crystal  symmetry  system  method  remark  result
Mg4CdHgS6  P1  -  HSE06  doubtful  hole eff. mass (directional harmonic avg.) 0.615 m₀
HgB2C8N8  P-3m1  -  r²SCAN+rVV10  doubtful  hole eff. mass (directional harmonic avg.) 3.714 m₀
Ca3Ga3Si2TaO14  P321  -  HSE06  doubtful  hole eff. mass (directional harmonic avg.) 3.359 m₀
Al3ScS4F4  P3m1  -  GAM  doubtful  hole eff. mass (directional harmonic avg.) 3.289 m₀
W2NiLa2Sr2O12  R-3m  -  PBEsol  doubtful  hole eff. mass (directional harmonic avg.) 2.008 m₀
Ba6SnO8  Fm-3m  -  N12  doubtful  hole eff. mass (directional harmonic avg.) 1.172 m₀
MoWS3Te  -  2D sheet, under an in-plane biaxial strain of +0.8%  r2SCAN  -  hole eff. mass (directional harmonic avg.) 2.381 m₀; strain energy per atom 1.767 meV per atom; mean normal membrane stress (tension positive) 1.237 N/m
Cr2Br7Cl  Cm  -  r²SCAN+rVV10  doubtful  hole eff. mass (directional harmonic avg.) 1.232 m₀